DFT results

Compound, Space group, System, Method, Surface energy [J/m2]
orthorhombic TiTa6MoP8 (111) surface, Cmm2, -, DFT (PBEsol), 2.48
orthorhombic Sc2NiSi6 (131) surface, Cmmm, NM calculation, DFT (r2SCAN), 1.38
rhombohedral In2Al5N4 (0001) surface, R3m, -, DFT (r2SCAN), 0.37
tetragonal Ti5CoSb2 (100) surface, I4/mcm, -, DFT (r2SCAN), 1.19